Computed values

With r2SCAN+rVV10, we obtain for C9H18N2O4 [P21] an electron effective mass along a of 2.0 m_0 and an electron effective mass along b of 6.7 m_0.
With r2SCAN+rVV10, we obtain for PbCl2-type barium chloride a c-axis electron effective mass of 0.67 m_0, an electron effective mass along a of 0.71 m_0 and an electron effective mass along b of 0.73 m_0.
Calculations on GeSiAsP [P3m1] with r2SCAN+rVV10 yield an effective mass of electrons in the (001) plane of 0.34 m_0 and a c-axis electron effective mass of 0.40 m_0.
With r2SCAN+rVV10, we obtain for NaTcCl5 [C2/c] a c-axis electron effective mass of 0.61 m_0 and a conduction-band effective mass along the bc-plane normal of 33 m_0.
With r2SCAN+U+rVV10, we obtain for Tl2VCl5F [I4mm] an effective mass of electrons in the (001) plane of 6.1 m_0 and a c-axis electron effective mass of 3.7 m_0.
Calculations on LiAc4PtO8 [Cmmm] with r2SCAN meta-GGA yield an electron effective mass along a of 3.8 m_0 and a c-axis electron effective mass of 3.8 m_0.
With r2SCAN meta-GGA, we obtain for zinc manganese sulfide (Zn4MnS5) [Cm] a conduction-band effective mass at 7° from the normal to the (001) plane of 0.59 m_0, an electron effective mass along b of 0.62 m_0 and a conduction-band effective mass at 7° from the a axis of 0.70 m_0.
Calculations on calcium manganese oxide (Ca3MnO4) [Pmmm] with r2SCAN+U yield an electron effective mass along b of 0.63 m_0, an electron effective mass along a of 0.90 m_0 and a c-axis electron effective mass of 0.96 m_0.
With r2SCAN+rVV10, we obtain for C7H12N4O3S [P21] an electron effective mass along a of 0.96 m_0 and an electron effective mass along b of 2.3 m_0.
Calculations on CoPO4 (cobalt(III) phosphate) [P21] with r2SCAN+U yield an electron effective mass along b of 8.7 m_0 and an effective electron mass m*_e (∥ [101]) of 12 m_0.
With r2SCAN+U, we obtain for K2NaMoO4 [I-4] an effective mass of electrons in the (001) plane of 4.6 m_0 and a c-axis electron effective mass of 7.1 m_0.
With r2SCAN meta-GGA, we obtain for delta′-strontium metasilicate a conduction-band effective mass 20° off the bc-plane normal of 0.43 m_0, an electron effective mass along b of 0.45 m_0 and an electron m* at 20° relative to the c axis of 0.46 m_0.
With r2SCAN meta-GGA, we obtain for Rb2Hg2TeO6 [C2/m] an electron effective mass along b of 0.30 m_0, a conduction-band effective mass at 7° from the a axis of 0.35 m_0 and a conduction-band effective mass at 7° from the normal to the (001) plane of 0.64 m_0.
With r2SCAN+rVV10, we obtain for C6H6ClN5 [P21] an electron effective mass along a of 2.7 m_0 and an electron effective mass along b of 12 m_0.
Calculations on TlVSbCl6 [P312] with r2SCAN+U+rVV10 yield an effective mass of electrons in the (001) plane of 1.8 m_0 and a c-axis electron effective mass of 1.1 m_0.
Calculations on rubidium barium actinium fluoride (RbBa2AcF8) [I-4m2] with r2SCAN meta-GGA yield an effective mass of electrons in the (001) plane of 0.56 m_0 and a c-axis electron effective mass of 0.53 m_0.
With r2SCAN+U, we obtain for nickel vanadium oxide (NiV3O8) [C2] an effective electron mass at 12° to the [10−1] direction of 25 m_0, an electron effective mass along b of 26 m_0 and an effective electron mass at 16° to the [101] direction of 47 m_0.
Calculations on copper iron chloride (Cu2FeCl6) [P-1] with r2SCAN+U+rVV10 yield an electron m* at 11° relative to the c axis of 5.3 m_0, an effective electron mass at 28° to the [11−1] direction of 16 m_0 and an effective electron mass at 9° to the [1−10] direction of 33 m_0.
Calculations on potassium promethium samarium selenide (K2PmSmSe4) [P2/m] with r2SCAN+rVV10 yield a conduction-band effective mass at 2° from the normal to the (001) plane of 0.73 m_0 and an effective mass of electrons in the plane perpendicular to that direction of 0.47 m_0.
With r2SCAN+rVV10, we obtain for rubidium scandium plutonium telluride (Rb4Sc3PuTe8) [R-3m] an effective mass of electrons in the (001) plane of 7.2 m_0.
Calculations on sodium thallium ruthenium fluoride (NaTlRuF6) [P312] with r2SCAN meta-GGA yield an effective mass of electrons in the (001) plane of 15 m_0 and a c-axis electron effective mass of 14 m_0.
Calculations on C2H14N2O16P4Sc2 [P2/c] with r2SCAN+rVV10 yield a conduction-band effective mass at 15° from the normal to the (001) plane of 11 m_0, an electron effective mass along b of 17 m_0 and a conduction-band effective mass at 15° from the a axis of 20 m_0.
Calculations on Na3YBr6 (sodium yttrium bromide) [P21/c] with r2SCAN+rVV10 yield an effective electron mass at 16° to the [10−1] direction of 3.5 m_0, an effective electron mass at 21° to the [101] direction of 8.0 m_0 and an electron effective mass along b of 11 m_0.
Calculations on C26H36Cd2N2S6 [P-1] with r2SCAN+rVV10 yield an effective electron mass at 9° to the [1−11] direction of 3.3 m_0, an electron effective mass m* along a direction tilted 20° from the reciprocal axis b* of 7.8 m_0 and an effective electron mass at 10° to the [10−1] direction of 13 m_0.